First-principles data

With LDA, we obtain for AgTe2Y (space group No. 113) a V/N of 27.5 Å^3/atom.

Calculations on SnSi2 (space group P-3m1) with LAK yield a V/N of 25.1 Å^3/atom.